First-principles data

rev-vdW-DF2 gives the band of the antisymmetric deformation of SiH3 bonded to Ge (2 modes per cell) at the reacting site after the step SiH4(g) → SiH3* + H* (at two bonded surface atoms (bare Ge and bare Ge)) on otherwise H-covered Si(110) (1.3 nm² cell) (remark: not checked against measurements; the product may have lower forms) an IIR per cell (E ⊥ surface) of 3.1 km/mol. r²SCAN+rVV10 predicts that the band of the rock of CH3 bonded to N (mixed with the rock of CH3 bonded to C; the lower in wavenumber of 2 such; 5 modes per cell) at the reacting site after the step N-H* + Hf(NEtMe)4 → N-Hf(NEtMe)3* + HNEtMe on (101) surface of α-cristobalite SiO2 with 4.9 NH2 groups per nm² (1.6 nm² per periodic cell) (remark: not checked against measurements; one of several forms of this termination; the product may have lower forms) has an IIR per cell (E ⊥ surface) of 5.7 km/mol.